Calculated properties

Task: estimate the r2SCAN meta-GGA result for MgTi4N5 in C2/m.
Answer: volumetric mass density 4.99 g cm⁻³, E_hull (compound itself excluded from the hull) 5 meV/atom, cohesive energy 6.24 eV/atom and D(E_F) 0.36 per eV per atom

Task: estimate the r²SCAN+rVV10 result for As₃Ge₂Si in P-3m1.
Answer: volumetric mass density 5.91 g cm⁻³, E_hull (compound itself excluded from the hull) 203 meV/atom, cohesive energy 3.56 eV/atom and D(E_F) 0.28 per eV per atom

Task: estimate the r²SCAN+rVV10 result for AgPtSbS3 in P212121.
Answer: volumetric mass density 6.81 g cm⁻³, E_hull (compound itself excluded from the hull) 12 meV/atom and cohesive energy 3.89 eV/atom

Task: estimate the DFT (PBEsol) result for Ge₇Ru₃ in Im-3m.
Answer: volumetric mass density 8.37 g cm⁻³, E_hull (compound itself excluded from the hull) 33 meV/atom and D(E_F) 0.43 per eV per atom

Q: What does r2SCAN meta-GGA give for orthorhombic neodymium cobaltate in Pnma?
A: The volumetric mass density is 7.75 g cm⁻³ and the E_hull (compound itself excluded from the hull) is -45 meV/atom.
In experiments on NdCoO3 (Pnma), the density is 7.738 g/cm³ (perovskite, from unit-cell volume).

Q: What does r2SCAN meta-GGA give for Pb₂ZrTiO₆ (PZT 50/50) in R3?
A: The volumetric mass density is 7.98 g cm⁻³, the E_hull (compound itself excluded from the hull) is 31 meV/atom and the cohesive energy is 5.92 eV/atom.

Task: estimate the r²SCAN+rVV10 result for ZnInGaSe4 in I-4.
Answer: volumetric mass density 5.34 g cm⁻³, E_hull (compound itself excluded from the hull) 3 meV/atom and cohesive energy 3.34 eV/atom

Task: estimate the r2SCAN meta-GGA result for Hf₂LiN₃ in Cmcm.
Answer: volumetric mass density 8.36 g cm⁻³, E_hull (compound itself excluded from the hull) 116 meV/atom and cohesive energy 6.44 eV/atom

Q: What does r2SCAN meta-GGA give for Cu₂HfIn in Fm-3m?
A: The volumetric mass density is 10.91 g cm⁻³, the E_hull (compound itself excluded from the hull) is -9 meV/atom, the cohesive energy is 4.35 eV/atom and the D(E_F) is 0.30 per eV per atom.

Task: estimate the r2SCAN meta-GGA result for Co₃Mo in P-6m2.
Answer: volumetric mass density 9.37 g cm⁻³, E_hull (compound itself excluded from the hull) 257 meV/atom, cohesive energy 4.70 eV/atom and D(E_F) 0.95 per eV per atom

Q: What does r2SCAN meta-GGA give for LiGaS2 in Pna21?
A: The volumetric mass density is 2.91 g cm⁻³, the E_hull (compound itself excluded from the hull) is -103 meV/atom and the cohesive energy is 3.76 eV/atom.
Measurements on it find a density of 2.94 g/cm³ (calculated X-ray density).

Q: What does r2SCAN meta-GGA give for Mg3Ru2O9 in P-1?
A: The volumetric mass density is 4.37 g cm⁻³, the E_hull (compound itself excluded from the hull) is 133 meV/atom and the cohesive energy is 4.79 eV/atom.

Q: What does r²SCAN+rVV10 give for AuLiS in Fddd?
A: The volumetric mass density is 7.01 g cm⁻³, the E_hull (compound itself excluded from the hull) is -2 meV/atom and the cohesive energy is 3.63 eV/atom.

Task: estimate the r2SCAN meta-GGA result for Tm in R-3m.
Answer: volumetric mass density 9.25 g cm⁻³ and D(E_F) 0.70 per eV per atom
Experiment gives Tm (hexagonal, P63/mmc) a density of 9.332 g/cm³.

Task: estimate the r2SCAN meta-GGA result for Zn3In2Se6 in R3.
Answer: volumetric mass density 5.28 g cm⁻³, E_hull (compound itself excluded from the hull) 19 meV/atom and cohesive energy 2.99 eV/atom

Q: What does r2SCAN meta-GGA give for ScRuP in P-62m?
A: The volumetric mass density is 6.58 g cm⁻³, the E_hull (compound itself excluded from the hull) is -162 meV/atom, the cohesive energy is 5.86 eV/atom and the D(E_F) is 0.30 per eV per atom.

Task: estimate the r2SCAN meta-GGA result for CaGaSn in P6₃/mmc.
Answer: volumetric mass density 4.95 g cm⁻³, E_hull (compound itself excluded from the hull) -21 meV/atom, cohesive energy 3.32 eV/atom and D(E_F) 0.10 per eV per atom

Task: estimate the r2SCAN meta-GGA result for GeHfRu₂ in Fm-3m.
Answer: volumetric mass density 12.57 g cm⁻³, cohesive energy 6.43 eV/atom and D(E_F) 0.013 per eV per atom

Task: estimate the r²SCAN+D4 result for S₂Sb₄Se in R-3m.
Answer: volumetric mass density 5.49 g cm⁻³, E_hull (compound itself excluded from the hull) 72 meV/atom and D(E_F) 0.03 per eV per atom

Task: estimate the r²SCAN+rVV10 result for CrPS₂Se₂ in C2/m.
Answer: volumetric mass density 3.86 g cm⁻³, E_hull (compound itself excluded from the hull) 22 meV/atom and cohesive energy 3.65 eV/atom

Task: estimate the r2SCAN meta-GGA result for Ag2Si in Fm-3m.
Answer: volumetric mass density 7.42 g cm⁻³, E_hull (compound itself excluded from the hull) 280 meV/atom, cohesive energy 3.19 eV/atom and D(E_F) 0.37 per eV per atom

Q: What does r2SCAN meta-GGA give for CdBeS2 in I-42d?
A: The volumetric mass density is 4.04 g cm⁻³, the E_hull (compound itself excluded from the hull) is 36 meV/atom and the cohesive energy is 3.67 eV/atom.

Task: estimate the r²SCAN+rVV10 result for P₂S₃Se₃Sn in R3.
Answer: volumetric mass density 3.87 g cm⁻³, E_hull (compound itself excluded from the hull) 8 meV/atom and cohesive energy 3.39 eV/atom

Task: estimate the r2SCAN meta-GGA result for CoGa₂Mn in P4/mmm.
Answer: volumetric mass density 8.22 g cm⁻³, E_hull (compound itself excluded from the hull) 49 meV/atom, cohesive energy 3.59 eV/atom and D(E_F) 0.40 per eV per atom